First-principles data

| Crystal | Space group | System | Functional | Mean-field Néel temperature by linear response [K] |
|---|---|---|---|---|
| KCoO2 | I-42d | transition: Néel | r²SCAN linear response, mean field | 1260 |